First-principles data

Compound  Symmetry  Method  Result
NiAs-type PdTe  -  r2SCAN  frequency of the most intense Raman mode 98 1/cm
tetragonal Ag₂GaBS₄  I4̄, No. 82  r2SCAN  frequency of the most intense Raman mode 303 1/cm; percent of the area under the Raman spectrum due to the strongest band 40; Raman efficiency dS/dΩ of the most intense line 1300 ×10⁻⁹ per cm per sr; total Raman scattering efficiency 3300 ×10⁻⁹ per cm per sr; average high-frequency dielectric constant ε∞ 6.66
DyNiBi  F-43m  r2SCAN  frequency of the most intense Raman mode 166 1/cm; percent of the area under the Raman spectrum due to the strongest band 57; Raman efficiency dS/dΩ of the most intense line 27000 ×10⁻⁹ per cm per sr; total Raman scattering efficiency 47000 ×10⁻⁹ per cm per sr; average high-frequency dielectric constant ε∞ 19.79
trigonal ordered Mg₀.₅Zn₀.₅Se  P3m1, No. 156  r2SCAN+rVV10 and r2SCAN  frequency of the most intense Raman mode 54 1/cm; percent of the area under the Raman spectrum due to the strongest band 57; Raman efficiency dS/dΩ of the most intense line 60 ×10⁻⁹ per cm per sr; total Raman scattering efficiency 100 ×10⁻⁹ per cm per sr; average high-frequency dielectric constant ε∞ 5.24
tetragonal Ag₂MgGeS₄  I4̄, No. 82  r2SCAN  frequency of the most intense Raman mode 358 1/cm; percent of the area under the Raman spectrum due to the strongest band 41; Raman efficiency dS/dΩ of the most intense line 2700 ×10⁻⁹ per cm per sr; total Raman scattering efficiency 6700 ×10⁻⁹ per cm per sr; average high-frequency dielectric constant ε∞ 5.71
orthorhombic Zn₂TiON₂  Cmc2₁, No. 36  r2SCAN  frequency of the most intense Raman mode 801 1/cm; percent of the area under the Raman spectrum due to the strongest band 39; Raman efficiency dS/dΩ of the most intense line 590 ×10⁻⁹ per cm per sr; total Raman scattering efficiency 1500 ×10⁻⁹ per cm per sr; average high-frequency dielectric constant ε∞ 5.87
tetragonal Ta₉VO₂₅  I4̄, No. 82  r2SCAN  frequency of the most intense Raman mode 661 1/cm; percent of the area under the Raman spectrum due to the strongest band 13; Raman efficiency dS/dΩ of the most intense line 260 ×10⁻⁹ per cm per sr; total Raman scattering efficiency 1900 ×10⁻⁹ per cm per sr; average high-frequency dielectric constant ε∞ 4.73
ZnAl2GeN4  I-42m  r2SCAN  frequency of the most intense Raman mode 747 1/cm; percent of the area under the Raman spectrum due to the strongest band 48; Raman efficiency dS/dΩ of the most intense line 93 ×10⁻⁹ per cm per sr; total Raman scattering efficiency 200 ×10⁻⁹ per cm per sr; average high-frequency dielectric constant ε∞ 4.86
orthorhombic Mg₃MoN₄  Pmn2₁, No. 31  r2SCAN  frequency of the most intense Raman mode 876 1/cm; percent of the area under the Raman spectrum due to the strongest band 47; Raman efficiency dS/dΩ of the most intense line 330 ×10⁻⁹ per cm per sr; total Raman scattering efficiency 700 ×10⁻⁹ per cm per sr; average high-frequency dielectric constant ε∞ 4.88
orthorhombic TiO(IO₃)₂  Cmc2₁, No. 36  r2SCAN+rVV10 and r2SCAN  frequency of the most intense Raman mode 784 1/cm; percent of the area under the Raman spectrum due to the strongest band 16; Raman efficiency dS/dΩ of the most intense line 1900 ×10⁻⁹ per cm per sr; total Raman scattering efficiency 12000 ×10⁻⁹ per cm per sr; average high-frequency dielectric constant ε∞ 4.58
rhombohedral Zn₃In₂O₆  R3m, No. 160  r2SCAN  frequency of the most intense Raman mode 508 1/cm; percent of the area under the Raman spectrum due to the strongest band 49; Raman efficiency dS/dΩ of the most intense line 590 ×10⁻⁹ per cm per sr; total Raman scattering efficiency 1200 ×10⁻⁹ per cm per sr; average high-frequency dielectric constant ε∞ 4.46
rhombohedral Li₂(BH₄)(NH₂)  R3̄, No. 148  r2SCAN  frequency of the most intense Raman mode 2359 1/cm; percent of the area under the Raman spectrum due to the strongest band 33; Raman efficiency dS/dΩ of the most intense line 150 ×10⁻⁹ per cm per sr; total Raman scattering efficiency 440 ×10⁻⁹ per cm per sr; average high-frequency dielectric constant ε∞ 2.33